DFT results

compound  case  method  remark  net Ir gain per ALD cycle at a substrate temperature of 300 °C [atoms/nm²]  net Ir gain per ALD cycle at a substrate temperature of 400 °C [atoms/nm²]
thermal atomic layer deposition of iridium on Ir(111) with iridium acetylacetonate (Ir(acac)3) followed by NH₃ and then H₂  doses: 10 Pa for 2 s then 100 Pa for 10 s then 100 Pa for 10 s, with 5 s purges, acac: acetylacetonate  a mean-field microkinetic model on rev-vdW-DF2 (worse than guessing on published processes)  this model missed its lab check; the model has no sink for the precursor's carbon, so any that stays limits growth; self-limited growth  0.51  0.48